Computed values

formula	symmetry	case	theory	remark	formation energy [eV]
tetragonal W₂Mo₂GeSi₇	P4mm	neutral antisite tungsten on the molybdenum sublattice (W(Mo)) (next to 1 Ge and 9 Si), 48-site supercell, all Δμ = 0 relative to the elemental phases	HSE	doubtful: it includes the strain energy of another functional's geometry	0.56
trigonal In₅AlAs₆	P31m	neutral indium vacancy (V(In)) (site 1 of 2), 36-site supercell, all Δμ = 0 relative to the elemental phases	GGA-PBEsol	doubtful	3.18